DFT results

1. trigonal PtSe₂ (0001)/orthorhombic Ag₂GeS₃ (010): r²SCAN+rVV10 (remark: this method failed a lab check: work of separation) separation work 0.42 J m⁻²
2. P-3m1 SiTe2(0001) on R-3c AlF3(10-11): r²SCAN+rVV10 (remark: this method failed a lab check: work of separation) separation work 0.16 J m⁻²
3. cubic CdSe (110)/trigonal SrMg₂Bi₂ (0001): r²SCAN+rVV10 separation work 0.70 J m⁻², minimum distance across the interface d_min 2.52 Å, dipole-induced potential shift at the interface 1.28 eV
4. Pnnm RuP2(010) on Cmcm Ta3N5(001): r²SCAN+rVV10 separation work 1.80 J m⁻², minimum distance across the interface d_min 1.67 Å, dipole-induced potential shift at the interface 1.80 eV